We ran HSE06 ΔSCF on r2SCAN+rVV10 geometries on an N atom (bonded to 2 C and Hf; one of 3 alike) of intact adsorbed Hf(NEtMe)4 on OH-terminated amorphous SiO₂ (4.1 OH nm⁻²) (at a coverage of 0.69/nm²) (remark: not checked against measurements; one small patch, and a learned potential made the glass; the surface is metastable, as it has a lower form; at best metastable, as a reacted form is lower) and found that its N 1s BE shift with respect to N attached to 2 C and one Hf in gas-phase tetrakis(ethylmethylamino)hafnium is 0.25 eV.